Calculated properties

* gas-phase reaction IrCl(CO)2 + H2 → IrH(CO)2 + HCl: PBE0-D3(BJ) (remark: not checked against measurements; the saddle lies below the separated products; oxidative addition wasn't searched) Δ‡H (one step, 298 K, from separated reactants) 37.1 kJ mol⁻¹, ΔS^‡ of the elementary step at 298 K and 1 bar, vs. separated reactants -107 J/(mol K)
* cation–anion codoped Pca2₁ HfO2 (Sc on 3.12% of cation sites, F on 1.56% of anion sites), fully relaxed, single Hf31ScO63F SQS: DFT (LDA) (remark: not checked against measurements) calculated E_gap (counting any defect levels) 4.32 eV
* amorphous InGaZnO4, In atom (bonded to 6 O; 3.61 Å from the defect) at an O vacancy (charge +2; the missing O was bonded to 3 In and 1 Ga; nearest metals In at 2.1 Å, Ga at 2.3 Å, In at 2.5 Å, In at 3.0 Å and Ga at 3.3 Å): DFT (r2SCAN) (remark: not checked against measurements; a learned potential made the glass; includes a lasting rearrangement of the glass; without the cell's charged background, about 0.2 eV higher per unit of positive charge; with the core hole its sign may differ) In 1s BE shift (initial state only) vs. mean In BE of the defect-free film 0.10 eV, In 1s BE shift (initial state only, same atom, defective minus pristine) 0.28 eV
* oxygen vacancy (V_O) in amorphous indium gallium zinc oxide with In:Ga:Zn = 3:2:1, averaged over sites: HISS + transition-state theory with r²SCAN prefactors (remark: a learned potential made the glass; not checked against measurements) base-10 logarithm of the transition-state-theory rate (per second) for the lowest-barrier vacancy hop, q = +2, 100 °C 3.9, base-10 logarithm of the transition-state-theory rate (per second) for the lowest-barrier vacancy hop, q = +2, 250 °C 6.3, base-10 logarithm of the transition-state-theory rate (per second) for the lowest-barrier vacancy hop, q = +2, 400 °C 7.9
* CH3N(CH3)CH2CHCH2 adsorbed on the Ni/Si-terminated NiSi(111) surface: optB88-vdW//rev-vdW-DF2 (remark: the same calculation in rev-vdW-DF2 missed its lab check on binding energies) harmonic Gibbs free energy of adsorption at 10 Pa and 200 °C -0.78 eV, harmonic Gibbs free energy of adsorption at 10 Pa and 300 °C -0.46 eV, harmonic Gibbs free energy of adsorption at 10 Pa and 400 °C -0.13 eV
* amorphous SiO2, reaction Si-O + HCl → Si-Cl + H-O of one molecule with one Si-O bond, at one 1.62 Å bond picked as typical, with the attacked Si bonded to 4 O, and the leaving O to 2 Si at an angle of 140° to the bond: r²SCAN+rVV10 (remark: a learned potential made the glass; the attacked bond doesn't fully break) ΔE_ZPE at the TS (vs. free gas + empty glass) 0.12 eV, zero-point energy correction to the reaction energy (relative to the free gas and the empty glass) 0.14 eV
* a-In–Ga–Zn–O with cation ratio In:Ga:Zn = 1:2:1, In atom (with a share of the trapped electrons; neighbours O at 2.12, 2.15, 2.19 and 2.29 Å; nearest metal Ga at 2.53 Å; 1.76 Å from the defect) at an O vacancy holding one H (charge -1; as H on metal; the missing O was bonded to 1 In, 2 Ga and 1 Zn; nearest metals Ga at 1.6 Å, In at 1.8 Å, Ga at 2.1 Å, Zn at 2.6 Å and Zn at 3.6 Å): LAK on r²SCAN geometries (remark: such values missed their lab check, which had only other elements; a learned potential made the glass; metals trap two of the electrons, and in HSE06 such forms are almost never as stable as charge +1) C_Q(¹¹⁵In) -270 MHz, ηQ 0.74
* gas-phase decomposition of the Co(OH)2⁻ anion to OH⁻ and neutral Co(OH): ωB97M-V//ωB97X-D3(BJ) (remark: not checked against measurements; spin-contaminated) D(0 K) 3.83 eV
* gaseous Ta(O)Me2⁺, singlet, cation of: dimethyloxotantalum: ωB97X-D3(BJ) Hirshfeld charge on Ta 1.16 e, Hirshfeld charge on O -0.27 e, Hirshfeld charge on each CH3 ligand 0.05 e
* Σ13(510)[001] STGB in bcc Fe: DFT-PBEsol (remark: not checked against measurements) work of separation 4.67 J/m2
* m-HfO2, complex of a N interstitial defect and a N interstitial defect, charge +2, on the O site with 3 Hf at 2.04 to 2.14 Å, atom: O with 1 N at 1.31 Å and 3 Hf at 2.12 to 2.72 Å, 1.3 Å from the defect: r²SCAN ΔSCF (remark: such values missed their lab check) initial-state O 1s binding-energy shift with respect to the corresponding site in the pristine crystal 3.41 eV
* TiO2 (rutile), (101) film, -2% epitaxial strain, P21/c structure: DFT (LDA) (remark: not checked against measurements) calculated E_gap 1.82 eV
* the aqueous cleavage of the Si-Si bond of Si(SiH3)2(OH)-SiH3 (a cluster model of silicon) by OH⁻ with N(CH3)4⁺, 3 further explicit waters, etchant at 1 mol/L, its parts already together, associative path: ωB97M-V/SMD//B3LYP-D4 (remark: this method missed its lab check) Eel(reactant complex) − Eel(separated reactants) -90.7 kJ mol⁻¹, electronic energy ΔE of the first TS (formation of the silicon-oxygen bond) with the isolated reactants as zero -45.8 kJ mol⁻¹, electronic energy of the first intermediate (adduct) relative to the separated reactants -71.9 kJ mol⁻¹, ΔEel(TS2, Si–Si cleavage) vs. separated reactants -51.3 kJ mol⁻¹, electronic energy ΔE of intermediate 2 (after bond scission, with a new group bound to the centre) referenced to the free reactants -68.2 kJ mol⁻¹, electronic energy of the third saddle point (H transfer) relative to the separated-reactant limit -59.8 kJ mol⁻¹
* Ta(N(CH3)2)(NH3)* → Ta(NH3)* + N(CH3)2* on the N-terminated ε-TaN(10-11) surface: r²SCAN+rVV10//rev-vdW-DF2 (remark: this method puts whole depositions too far uphill) reaction energy E_rxn, non-interacting separate adsorbates 0.15 eV
* (Mg, O)-codoped rock-salt AlN with 2.08% of the cations replaced by Mg and 2.08% of the anions by O, fully relaxed, single Al47MgN47O SQS: HSE06 on r²SCAN+rVV10 geometries (remark: this method missed its lab check) calculated E_gap (counting any defect levels) 6.01 eV
* gaseous GaMe(OEt)⁻, singlet, anion of: ethoxo(methyl)gallium: ωB97X-D3(BJ) zero-point energy correction 2.808 eV
* wurtzite GaN (P63mc), B on Ga's site next to B on Ga's site, charge +1, spin 1/2, about C1 symmetry, nucleus: Ga with 4 N at 1.93 to 1.99 Å, 4.36 Å from the atom with the most spin: DD-PBE0 on HSE06 geometries nuclear quadrupole coupling constant (NQCC) of gallium-69 9.19 MHz, Voronoi atomic spin population ρ 0.013 electrons
* adlayer of atomic Mo on Mo/Si-terminated tetragonal MoSi2(110), A = 1.25 nm²: r²SCAN+rVV10//rev-vdW-DF2 (remark: not checked against measurements; at best metastable in rev-vdW-DF2) average formation energy per adsorbate at a coverage of 17.6 nm⁻², relative to bulk Mo 0.82 eV
* gaseous C2F2, name: difluoroacetylene: ωB97X-D3(BJ) zero-point energy correction 0.379 eV, lowest normal-mode frequency (harmonic) 293 1/cm, harmonic wavenumber of the highest-frequency mode 2585 1/cm
* reaction Mo(C6H6)2* + O* → Mo(cyclo[CCHCHCHCHCH])(C6H6)* + OH* on Mo(321): harmonic transition-state theory on optB88-vdW//rev-vdW-DF2 (remark: the same calculation in rev-vdW-DF2 missed its lab check on barriers) log10 of the forward rate constant in s⁻¹ at 200 °C, per site at unit coverages -6.6, log10 of the forward rate constant in s⁻¹ at 300 °C, per site at unit coverages -3.4, log10 of the forward rate constant in s⁻¹ at 400 °C, per site at unit coverages -1.1, log10 of the backward rate constant in site⁻¹ s⁻¹ at 300 °C and unit coverages -7.0
* Ru(0001) surface with a 1/4 ML p(2×2) oxygen adlayer in hcp hollow sites, C atom (bonded to 3 H and Pt, and to Ru of the surface) of intact adsorbed Pt(MeCp)Me3, 0.99 nm⁻² coverage: RPBE ΔSCF on r²SCAN+rVV10 geometries (remark: its lab check passed, but had no case like this; partly dissociated, with a bond stretched by over 18%) BE(C 1s) relative to the Fermi edge with single-line experimental calibration 283.75 eV
* N2H4* dissociation to 2 NH2* on the Rh(111) surface covered with 4.0 NH per nm², A = 1.01 nm²: rev-vdW-DF2 (remark: this method missed its lab check on clean surfaces' barriers; any barrier to entering the layer is left out) apparent activation barrier, referenced to the gas-phase reactant -0.78 eV
* substitutional defect (N2)_S in an unsupported 2H-WS2 monolayer: rev-vdW-DF2 (remark: the same atoms are lower as another defect; such values missed their lab check) E(0/+) - E_VBM 0.04 eV, E_CBM - E(0/+) 1.82 eV, ε(+1/0) vs. vacuum -5.89 eV, E(-/0) - E_VBM 1.81 eV, E_CBM - E(-/0) 0.05 eV, ε(0/-1) vs. vacuum -4.12 eV
* gaseous As(CF3), name: (trifluoromethyl)arsenic: ωB97X-D3(BJ) r(As-C) 2.004 Å